* Nb3WMo2 (Cmmm), neutral Nb vacancy (next to 6 Mo and 2 Nb), 24-atom cell: HSE density of states within about 0.4 eV of the Fermi level 0.675 states/eV per atom
* LaAuN (P4/nmm, tetragonal), neutral gold vacancy defect (Vac$_\text{Au}$), 24-atom cell, μ$_i$ = μ$_i$(pure element): SCAN (remark: doubtful: it includes the strain energy of another functional's geometry) defect formation energy 0.66 eV
* Ba$_2$Pd$_6$GeAs (R-3m, rhombohedral), (11-20) slab, t$_{film}$ = 10.0 Å: r²SCAN mean distance to the nearest neighbour 2.607 Å, distance between the film's outermost nuclei 9.223 Å, shortest distance between two atoms 2.424 Å
* YPt$_3$P (Pm, monoclinic), neutral yttrium interstitial (Y$_\text{i}$), 30-atom host supercell: HSE density of states within about 0.4 eV of the Fermi level 0.309 states/eV per atom
* ScFe$_2$SnO$_6$ (R3, rhombohedral), bismuth substituting for tin (Bi$_\text{Sn}$), substitution level 1/4: HSE03 largest spin moment on one atom 4.111 μB
* chalcopyrite ZnSiAs$_2$ (I-42d, tetragonal), cobalt substituting for zinc (Co$_\text{Zn}$), substitution level 1/8: GGA-PBEsol substitution energy 1.30 eV
* ScAg$_3$AsPO$_8$ (Cm, monoclinic): GGA-PBEsol volume 13.0 Å³ per atom
* ordered W$_{0.5}$Mo$_{0.5}$S$_{0.5}$Se$_{1.5}$ (P2$_1$/m, monoclinic), sheet, 2 monolayers: r2SCAN+D3(BJ) ionization potential 5.05 eV
* Fe$_3$Pt$_2$Ni$_7$ (P-4m2, tetragonal): GGA-PBEsol elastic constant C13 186.9 GPa, elastic constant C33 322.4 GPa, elastic constant C44 138.5 GPa, largest spin moment on one atom 2.967 μB, Poisson's ratio (Hill average) 0.303
* Ag$_2$CuVTe$_4$ (P-42m, tetragonal): r²SCAN volume 30.2 Å³ per atom
* TaPd$_6$Cu$_5$, (010) film, film thickness ca. 12 Å, Miller indices {110} in the underlying tetragonal lattice, Ag substitution at the outermost Cu positions: HSE work function 4.40 eV
* chalcopyrite CuBSe2 (I-42d), (110) surface, 3.7 Å film: r²SCAN surface energy 0.22 J/m²